1. elemental silver (Ag), (111) facet, slab thickness = 4.8 Å: SCC-DFTB (tight binding) density of states N(E) averaged over approximately E_F ± 0.2 eV 0.348 states/eV per atom
2. stannite Cu2CdSnS4 (space group I-42m): PET-OMat-S (machine-learned potential) cell volume per atom 21.7 Å³/atom
3. Si3C2Ge (100) surface (space group Imm2), slab thickness = 4.8 Å: DFT (PBEsol) surface energy per unit area 1.84 J m-2
4. SnGeS4, neutral germanium-site vacancy in a sheet, supercell of 24 atoms: DFT (PBE) IP 6.01 eV
5. Cd2Al4Se5S3 (space group Cm): PBE+D3(BJ) (remark: doubtful: it includes the strain energy of another functional's geometry) E_f -0.87 eV/atom
6. GaAl5As6 (space group Pmm2): DFT (r2SCAN) lattice parameter a 4.015 Å, unit-cell parameter b 12.05 Å, c-axis lattice parameter 5.670 Å, calculated density 3.961 g/cm^3, average nearest-neighbor distance 2.457 Å, average distance d_avg from As to the 4 nearest atoms 2.458 Å
7. Sc3In2N5 (110) surface (space group I4/mmm), slab thickness = 6.9 Å: DFT (PBE) average nearest-neighbor distance 2.229 Å, slab thickness between the outermost nuclei 4.690 Å, min. internuclear distance 2.180 Å
8. cubic Laves phase SrIr2: vdW-DF-cx (remark: doubtful: the average over energy may be far from the value at the Fermi level itself, and can even change the other way) density of states N(E) averaged over approximately E_F ± 0.4 eV 0.950 states/eV per atom
9. germanium (Ge), (001) facet, film thickness: 5.8 Å, termination: H: DFT (LDA) IP 5.16 eV
10. chalcopyrite zinc tin phosphide (110) surface, slab thickness = 7.9 Å: vdW-DF-cx surface energy per unit area 0.91 J m-2
11. BaPbS2O6 (space group P21/m): MS2 (remark: doubtful: it includes the strain energy of another functional's geometry) E_f -1.72 eV/atom
12. AuCdSb (space group F-43m): DFT (PBE) E_f -0.12 eV/atom
13. TiPdSi2 (010) surface (space group Pmn21), slab thickness = 11.8 Å: DFT (PBE) theoretical bandgap 0.00 eV
14. PTaC2, antimony-on-phosphorus substitution (4-fold site) in a sheet, substitution level 1/8: DFT (PBE) density of states N(E) averaged over approximately E_F ± 0.4 eV 0.283 states/eV per atom
15. Sc2InGaO6 (10-10) surface (space group P-3m1), slab thickness = 11.7 Å: hybrid DFT (HSE06) theoretical bandgap 3.40 eV
16. gold monoselenide (AuSe), thin film exposing the (010) face, ~8 Å thick, outermost Au replaced by Ag: HSEsol conduction band minimum below the vacuum level 4.35 eV